## aqueous [WO(OH)3(H2O)2], distorted octahedral, doublet
B3LYP-D4/C-PCM with no outer waters results
bond length r(O-H) at the H bearing the most positive charge: 0.973 Å
ZPE: 240.3 kJ/mol
coordination number of W: 6

## gas-phase dissociation WOCl4(NHMe2) → WCl4(NHMe2) + O
ωB97M-V//ωB97X-D3(BJ) results
remark: not checked against measurements
bond dissociation energy (BDE) at 0 K: 5.48 eV

## gaseous Hf(OMe)4(NCMe)⁺, doublet, cation of: (acetonitrile)tetramethoxohafnium
ωB97X-D3(BJ) results
Hirshfeld charge of the hafnium atom: 0.84 e
q_min (Hirshfeld, one OMe ligand): -0.17 e
highest net Hirshfeld charge of any OCH3 ligand: 0.28 e
Hirshfeld charge on the acetonitrile ligand: 0.35 e
Hf Hirshfeld spin population: 0.00
minimum Hirshfeld α − β electron population of a single OMe ligand: 0.00

## argon–zinc neutral-atom pair in isolation, lowest electronic state found, head-on collision, by centre-of-mass energy
scalar-relativistic PBE0 results
remark: not checked against measurements
internuclear separation at closest approach for E = 1 eV: 2.316 Å
internuclear separation at closest approach for E = 3 eV: 1.917 Å
internuclear separation at closest approach for E = 10 eV: 1.543 Å
internuclear separation at closest approach for E = 30 eV: 1.251 Å
internuclear separation at closest approach for E = 100 eV: 0.948 Å
internuclear separation at closest approach for E = 300 eV: 0.711 Å

## interstitial H in amorphous In-Ga-Zn oxide (In:Ga:Zn = 3:2:1), mean over samples
DD-PBE0 results
remark: a learned potential made the glass; not checked against measurements
position of the (+1/-1) defect level below the bottom of the conduction band (energetically most favourable site for each charge, hydride centres only at -1): -0.60 eV

## AlCl3(ads) → AlCl2(ads) + Cl(ads) on Al-terminated θ-phase CuAl2(001)
r2SCAN+rVV10//rev-vdW-DF2 results
remark: this method puts whole depositions too far uphill
energy of reaction with all species adsorbed separately: 0.07 eV

## atomic N adsorbed on amorphous Al2O3 with 7.2 F per nm², coverage 0.90 per nm²
HSE06-D3//r2SCAN+rVV10 results
remark: not checked against measurements; one small patch, and a learned potential made the glass; the surface is metastable, as it has a lower form; a bond of the surface opens
adsorption energy, defined as E(adsorbate/surface) − E(surface) − E(free adsorbate): -1.99 eV
binding energy relative to ½ N2 (negative = more stable than ½ N2): 2.91 eV

## missing O atom with S added, near the boundary of amorphous HfO2 on amorphous In2O3, 1.0 Å into the amorphous HfO2 from interface 1
HSE06 hybrid DFT results
remark: one site in one model; not checked against measurements
energy required to remove the S atom to a free neutral atom at fixed defect charge +1: 3.15 eV
energy required to remove the S atom to a free neutral atom at fixed defect charge 0: 5.12 eV

## Pd2Si (P-62m), V_Pd–N complex, the lowest of the inequivalent Pd sites
r2SCAN meta-GGA results
remark: not checked against measurements
log₁₀ c_v for 50% N trapping at 100 °C (c_v in vacancies per host atom): -8.6
log₁₀ c_v for 50% N trapping at 400 °C (c_v in vacancies per host atom): -5.0
log₁₀ c_v for 50% N trapping at 800 °C (c_v in vacancies per host atom): -3.4

## uncovered TiN(100) substrate, recoil ejection of N from the surface, kick along the outward normal to the N atom, which has 5 N-Ti bonds to the surface and is outermost, 0.71 nm² cell at 0 K
r2SCAN molecular dynamics results
remark: not checked against measurements; from the kinematics of one elastic head-on hit from behind, so not a sputtering threshold
He ion energy at which the maximum energy transfer equals the threshold recoil energy: 13.6 eV
Ne ion energy at which the maximum energy transfer equals the threshold recoil energy: 9.70 eV
Ar ion energy at which the maximum energy transfer equals the threshold recoil energy: 12.2 eV
Kr ion energy at which the maximum energy transfer equals the threshold recoil energy: 19.1 eV
Xe ion energy at which the maximum energy transfer equals the threshold recoil energy: 26.9 eV
threshold electron energy for knock-on ejection: 56.8 keV

## VSi2 (P6222), Si vacancy
PBEsol + transition-state theory with r2SCAN vibrations results
remark: the same calculation in r2SCAN missed its lab check on diffusion in compounds
log₁₀ of the defect's own diffusivity parallel to c (cm²/s, not multiplied by defect concentration) at 300 °C: -8.8

## Si dangling bond back-bonded to three Si atoms near the HfO2/Si(001) interface, 0.6 Å into the Si from interface 1, the upper (001) face of Si against HfO2
HSE06 hybrid DFT results
remark: one site in one model; a nearby site is lower; a lower state of another sort isn't counted; this method failed its lab check
vertical CTL (+1 → 0) referenced to the Si VBM: 0.34 eV
lattice relaxation energy following the vertical +1 → 0 transition: 0.29 eV
mass-weighted distortion ΔQ (+1/0): 3.0 amu^½ Å

## silicon oxidation by aqueous H2O2 in the cluster approximation (Si-Si bond of Si(SiH3)F2-SiH3), 3 further explicit waters, etchant at 1 mol/L, multistep oxidation
PBE0-D3(BJ)/SMD//B3LYP-D4 results
remark: this method missed its lab check; the change with temperature is unreliable
log10(k_Eyring/s⁻¹) per bond at 80 °C with 1 mol/L etchant: 3.4

## H_i defect in amorphous In-Zn oxide, cation ratio In:Zn = 5:1, charge -1, with H bonded to In at 1.77 Å, In at 1.89 Å, and 2.64 Å from the nearest O
r2SCAN meta-GGA results
remark: a learned potential made the glass; this method's wavenumbers just missed their lab check
highest hydrogen mode frequency, harmonic: 1808 cm⁻¹
QTAIM charge of H: -0.41 e

## monoclinic HfO2 (P21/c), Mn_Hf center, in its lowest form at each charge
HSE06 hybrid DFT results
remark: not checked against measurements
relaxation volume in charge state -1 with the Fermi level at the valence band maximum: -0.3 Å^3
relaxation volume at charge -1, Fermi level at the bottom of the conduction band: -0.4 Å^3

## clean Mo(110), MoO2Cl2 adsorbed on a full inhibitor layer of phenol (bound by phenol → C6H5O* + ½ H2; 2.6 per nm²), less one molecule per cell,, 1.54 nm² cell
transition-state theory on r2SCAN+rVV10 results
remark: not checked against measurements; with estimated vibrations
molecular desorption activation energy from the local Arrhenius slope at 400 °C: 5.02 eV
log10 of the attempt frequency for molecular desorption in s⁻¹ at 400 °C: 18.2
log10 of the rate coefficient for molecular desorption in s⁻¹ at 250 °C: -30.2
log10 of the rate coefficient for molecular desorption in s⁻¹ at 400 °C: -19.4
log10 of the rate coefficient for molecular desorption in s⁻¹ at 550 °C: -12.6

## La–Y co-doped polar o-phase ZrO2 (Pca2_1) with La on 6.25% and Y on 6.25% of cation sites, compensated by vacancies on 3.12% of O sites, stress-free, one quasi-random Zr28La2Y2O62 cell, single domain, axis 1 the long one and 3 along the polarization as counted from fluorite
r2SCAN+rVV10 results
remark: not checked against measurements; the polar phase is strongly distorted; functionals disagree widely
piezoelectric strain constant d33: 0.8 pm/V
d33,f with in-plane substrate clamping, along c: 0.89 pm/V

## near-interface oxygen vacancy in a-Hf0.5Zr0.5O2/a-SiO2, 5.6 Å into the amorphous Hf0.5Zr0.5O2 from interface 1, at a site bonded to 3 Zr
HSE06 hybrid DFT results
remark: one site in one model; the glass itself may hold the carrier; not converged with the cell's size; this method missed its lab check
ε(-1/-2) − E_VBM, a-SiO2: 5.45 eV
CTL (-1/-2) depth below the a-SiO2 CBM: 2.02 eV

## gas-phase dissociative ionization e⁻ + AlMeCl → AlMe⁺ + Cl + 2 e⁻
B2GP-PLYP-D3(BJ)//ωB97X-D3(BJ) results
remark: not checked against measurements
0 K thermochemical threshold energy: 11.29 eV

## free-standing (101) slab of polar orthorhombic (Pca21) Hf0.5Zr0.5O2 with 8 cation layers, polar axis c, Hf and Zr in alternate planes, with 1 × (Cl⁻ added on the positive face and H⁺ added on the negative face) per 37 Å² cell
r2SCAN+rVV10 results
remark: not checked against measurements
mean bond length of Cl bound to 1 cation (at the polarization's positive face): 2.41 Å
mean Bader charge of Cl bound to 1 cation (at the polarization's positive face): -0.70 e
average bond length of 3-fold coordinated O at the positive polar surface: 2.16 Å
average net atomic charge (Bader) of oxygen with 3 cation neighbors at the polarization's positive face: -1.30 e

## wurtzite AlN with a Sc cation site fraction of 16.7% and every dopant column along c fully occupied, stress-free, Al40Sc8N48 cell, single domain
r2SCAN meta-GGA results
elastic tensor component C11: 353 GPa
elastic tensor component C12: 147 GPa
elastic tensor component C13: 119 GPa
elastic tensor component C33: 300 GPa
elastic tensor component C44: 112 GPa

## Si (Fd-3m), ordered alloy with Ge substituting for 1 of 16 Si atoms, neutral Si15Ge cell of symmetry F-43m, in tension along [111], other stresses relaxed
HSE06 on r2SCAN geometries results
remark: not checked against measurements; a rough estimate, from a coarse k-mesh; earlier instabilities weren't tested
ideal tensile strength estimated at the r2SCAN peak strain: 21.7 GPa

## Ru(EtCp)2 adsorbed on bare Ge(100), with buckled dimers (p(2×2)), coverage 0.78 per nm², intact
r2SCAN+rVV10 results
substrate deformation energy E_def,sub: 0.65 eV
energy cost of distorting the adsorbate from its free geometry to its adsorbed geometry: 0.53 eV
adsorbate-surface interaction energy relative to the deformed fragments: -2.31 eV
non-local dispersion part of the adsorption energy: -0.80 eV

## missing O atom with S added, near the boundary of amorphous HfO2 on amorphous InGaZnO4, 0.8 Å into the amorphous InGaZnO4 from interface 1
r2SCAN meta-GGA results
remark: one site in one model; a nearby site is lower; a lower state of another sort isn't counted; includes a wider rearrangement of the stack; a lower structure may be missing; the passivant doesn't stay bonded at the defect; not checked against measurements
passivation reaction energy (negative if exothermic) exchanging atoms with orthorhombic S8 (Fermi level at mid-gap of amorphous InGaZnO4): -1.17 eV
ΔE for passivation by H2S with H2 released, negative if exothermic, E_F at mid-gap of a-InGaZnO4: -0.89 eV

## rhombohedral InGaZnO4 (R3m) with Si substituting for 11.1% of the Ga (1.4×10²¹ dopants per cm³), crystal with Ga and Zn in separate layers, periodic array of neutral dopants, at the undoped r2SCAN lattice, no spin-orbit coupling
r2SCAN meta-GGA results
remark: the same calculation in HSE06 missed its lab check
Burstein–Moss shift ΔE_BM (undoped host, rigid bands, same electron concentration): 1.350 eV
optical effective mass m*_opt from rigidly filling the undoped host's conduction band with as many electrons: 0.467 m0
unscreened ħω_p (undoped host, rigid bands, same electron concentration): 2.01 eV

## InGaZnO4 (amorphous, low density, 5.24 g/cm³), O atom (neighbours In at 2.10 Å (which has 4 O), In at 2.11 Å (6 O), In at 2.15 Å (5 O); 3.28 Å from the defect) at an O vacancy (charge +1; the missing O was bonded to 1 In and 2 Zn; nearest metals Zn at 1.7 Å, In at 2.2 Å, Zn at 2.3 Å, Zn at 3.7 Å and In at 4.0 Å)
r2SCAN meta-GGA results
remark: not checked against measurements; a learned potential made the glass; this form is never the stable one in HSE06
one-third of the trace of the ¹⁷O hyperfine tensor: -68.0 MHz
¹⁷O hyperfine principal value (smallest in magnitude): -51.0 MHz
¹⁷O hyperfine tensor eigenvalue of second-largest magnitude: -52.0 MHz
largest-magnitude ¹⁷O A-tensor principal component: -102 MHz

## Ru(0001), with a quarter layer of O in hcp hollows (2×2), Cl atom (bonded to 2 Ru of the surface) of reacted MoO2Cl2 (split into ClMoO2 (on O and Ru) and Cl (on Ru)), coverage 0.99 per nm²
r2SCAN on r2SCAN+rVV10 geometries results
remark: other products may be lower
Cl Bader charge (ground state): -0.44 e
q_Bader(Cl) with the core hole (hole charge included): 0.01 e
extra electrons in the adsorbate's Bader volumes with the core hole relative to the ground state (overestimate of charge transfer): 0.64

## 4H-SiC (P63mc), Hg_Si center, on the hexagonal site of Si, net spin 1 μB at charge -1 and 0 μB at charge -2
HISS results
remark: such values missed their lab check
E(q = -1, R_eq of q = -2) − E(q = -1, R_eq of q = -1): 0.33 eV
mean number of phonons emitted (Huang–Rhys factor) on relaxing in charge state -1 from the charge -2 geometry: 7.2
energy of the effective phonon mode at charge -1, 1D configuration coordinate for the -1/-2 transition: 38 meV
E(q = -2, R_eq of q = -1) − E(q = -2, R_eq of q = -2): 0.36 eV
mean number of phonons emitted (Huang–Rhys factor) on relaxing in charge state -2 from the charge -1 geometry: 7.3
energy of the effective phonon mode at charge -2, 1D configuration coordinate for the -1/-2 transition: 41 meV

## 5-layer stack of MoS2 in AbA BcB AbA BcB CbC stacking, sites lettered from the bottom, anions in capitals
optB86b-vdW results
remark: not checked against measurements
⟨φ⟩_2 − ⟨φ⟩_1 (layer averages of the electrostatic potential at the atoms, numbered from the lowest layer): -48.8 mV
⟨φ⟩_3 − ⟨φ⟩_2 (layer averages of the electrostatic potential at the atoms, numbered from the lowest layer): 56.7 mV
⟨φ⟩_4 − ⟨φ⟩_3 (layer averages of the electrostatic potential at the atoms, numbered from the lowest layer): -58.5 mV
⟨φ⟩_5 − ⟨φ⟩_4 (layer averages of the electrostatic potential at the atoms, numbered from the lowest layer): -9.2 mV

## a-TiO2 with an OH site density of 4.1 sites/nm², (dimethylamino)trimethylsilane adsorbed, 1.46 nm² cell
transition-state theory on optB88-vdW//r2SCAN+rVV10 results
remark: not checked against measurements; one patch of a glass that a learned potential made
molecular desorption activation energy from the local Arrhenius slope at 250 °C: 1.12 eV
log10 of the rate coefficient for molecular desorption in s⁻¹ at 150 °C: 5.7
log10 of the rate coefficient for molecular desorption in s⁻¹ at 250 °C: 8.3
log10 of the rate coefficient for molecular desorption in s⁻¹ at 350 °C: 10.0
log10 of the rate coefficient for molecular desorption in s⁻¹ at 450 °C: 11.2

## non-crystalline SiC hydrogenated to 42 at.% H (cell formula Si40C44H60), reaction Si-Si + NH3 → Si-NH2 + H-Si of one molecule with one Si-Si bond, at one 2.21 Å bond picked as typical, with the attacked Si bonded to 1 H, 2 C and 1 Si, and the leaving Si to 3 C and 1 Si at angles of 88°, 100° and 115° to the bond, in the product
r2SCAN+rVV10 results
remark: the glass is a bond-switching model; other bonds change too; the attacked bond doesn't fully break
distance of the leaving Si from the Si under attack: 2.71 Å
distance of the molecule's nitrogen atom from the attacked silicon atom: 1.72 Å
N–H distance (N from the molecule, H the transferred atom): 5.33 Å
distance d(Si–H) between the leaving and transferred atoms: 1.47 Å

## iron–bismuth neutral-atom pair in isolation, lowest electronic state found, relative to the separate atoms
scalar-relativistic CCSD(T) results
remark: not checked against measurements; lacks spin-orbit coupling, which matters here
pair interaction energy at an interatomic distance of 1 Å: 198.5 eV
pair interaction energy at an interatomic distance of 1.1 Å: 129.6 eV
pair interaction energy at an interatomic distance of 1.2 Å: 84.45 eV
pair interaction energy at an interatomic distance of 1.3 Å: 55.34 eV
pair interaction energy at an interatomic distance of 1.4 Å: 36.47 eV
pair interaction energy at an interatomic distance of 1.6 Å: 15.16 eV